thermal ALD of Rh on Rh(111) from Rh(acac)(CO)2, then O3, doses: 10 Pa for 2 s then 100 Pa for 10 s, with 5 s purges, acac: acetylacetonate
functional: a mean-field microkinetic model on optB88-vdW//rev-vdW-DF2 (worse than guessing on published processes)
remark: this model missed its lab check; the model has no sink for the precursor's carbon, so any that stays limits growth; no sign that the precursor is stable
upper bound of the ALD temperature window, 50–400 °C scan: 225 °C